Within HSE06 on r2SCAN+rVV10 geometries, a freestanding ZrO2 membrane with (011) faces and 4 cation layers, derived from the monoclinic P21/c polymorph (bare) (remark: this method missed its lab check; the k-mesh can miss a band edge) is found to have an IP (bulk VBM, average of both sides) of 6.98 eV.
Within r2SCAN meta-GGA, an O atom (bonded to 3 Ga at 1.85 to 1.96 Å) in amorphous InGaO_x (In/Ga = 1/2) (defect-free, quenched sample 1) (remark: such values missed their lab check; a learned potential made the glass) is found to have a ¹⁷O QCC (C_Q) of 3.98 MHz and an electric field gradient asymmetry parameter of 0.35.
the decomposition of surface-bound MoCl3 to surface-bound MoCl2 and chlorine adatom on Mo(111) was studied in r2SCAN+rVV10//rev-vdW-DF2 (remark: this method puts whole depositions too far uphill), where its ΔE of reaction with adsorbates at infinite separation equals -0.24 eV.
Within rev-vdW-DF2, a single Ru adatom on bare TiN(111), ending in Ti is found to have an adatom–Ti bond length (shortest) at the lowest-barrier diffusion transition state of 2.31 angstrom, a height above the topmost atom of the clean surface at the saddle point of the lowest-barrier hop of 1.77 angstrom, a q_Bader(TS), lowest-barrier hop of -1.10 e and an absolute value of the Hirshfeld-projected spin moment on the adatom, easiest-hop TS of 0.06 μ_B.
Within HSE06-D3(BJ)//r2SCAN+rVV10, the reaction O-[C3H9Si]* + CoCp2 → O-Co(C5H5)* + [C3H9Si]C5H5 (CoCp2 = bis(cyclopentadienyl)cobalt) at a full inhibitor layer of (dimethylamino)trimethylsilane (bound by SiMe3(NMe2) + H* → SiC3H9* + C2H7N; 2.8 per nm²), less one molecule per cell, on amorphous SiO2 with 4.1 OH per nm² (1.45 nm² cell) (remark: not checked against measurements; a structure isn't fully relaxed; from a constrained structure, not a true saddle; one patch of a glass that a learned potential made; the slab has a lower form) is found to have a transition-state energy referenced to the reactants at infinite separation of 2.82 eV and an activation barrier from the adsorbed state of 3.59 eV.
Y/Al co-doped CaTiO3 perovskite (4 Y replacing Ca and 4 Al replacing Ti per 8 f.u.) (one quasi-random cell, stress-free, space group P1, pseudocubic axes a ≤ b ≤ c) was studied in DFT-LDA (remark: not checked against measurements; the perovskite cell's tilts and polarity may come from its cation order; includes local shifts around the defects), where its average polar displacement of Ti along a equals 0.011 angstrom, its site-averaged Ti polar displacement δb equals 0.011 angstrom and its c component of the average Ti polar displacement equals 0.017 angstrom.
Within r2SCAN+rVV10, the reaction O-H* + AlMe2(OiPr) → O-AlMe(OiPr)* + CH4 (first ligand exchange) on amorphous HfO2 with 6.7 OH per nm² (1.19 nm² cell) (remark: not checked against measurements; one patch of a glass that a learned potential made) is found to have a reactant adsorption energy (negative if bound) of -2.55 eV, an overall reaction energy, from separated reactants to separated products of -3.24 eV, a ΔE_rxn from the separated reactants to the separated products, at the most favourable site found of -3.91 eV, a reaction energy from separated reactants to adsorbed products, before desorption of -3.54 eV and an E_des (product) of 0.30 eV.
Cr on Si's site in diamond cubic Si in Fd-3m (charge -1, spin 3/2, about C3v symmetry, nucleus: Si with 4 Si at 2.36 Å, 3.84 Å from the atom with the most spin, mean of 6 alike) was studied in PBEsol on HSE06 geometries, where its net unpaired spin inside the atomic Voronoi polyhedron equals 0.002 electrons.
Within HSE06//r2SCAN+rVV10, the reaction Cl(g) → Cl(surface) on initially clean AlN(10-10) after adsorption of 8.6 Cl atoms per nm² (0.93 nm² cell) (remark: not checked against measurements; a rebuilt layer, which a real surface needn't reach) is found to have a mean differential reaction energy over the range from zero to this coverage of -2.70 eV.
SiClN(C(CH3)(NCH3))(CH3) adsorbed on Si-terminated IrSi(011) (axes b < a < c) was studied in rev-vdW-DF2, where its Bader charge on the adsorbate (net) equals 0.51 e, its adsorbate-induced work function change, one adsorbate per 1.57 nm² equals -1.05 eV and its ω_max of the adsorbate (harmonic) equals 3085 cm-1.
Within DFT (PBEsol), the band of the bend of SiH bonded to two C and Si (the lower in wavenumber of 2 such; one mode per cell) at the reacting site before the step C2H2(g) → C2H2* (at the two atoms of one dimer (bare Si and bare Si)) on otherwise H-covered 3C-SiC(001)-2×1 (1.5 nm² cell) (remark: less sure, as it couples to atoms that were held) is found to have a harmonic frequency of 593 cm-1.
Within PBEsol ΔSCF on r2SCAN+rVV10 geometries, a C atom (bonded to 2 H and 2 C; one of 2 alike) of gaseous pyrrolidine (isolated molecule) is found to have a C 1s BE (vs. E_vac, one-point calibration to experiment) of 290.53 eV and a XPS chemical shift of C 1s vs. C bonded to 4 H in CH4(g) of -0.31 eV.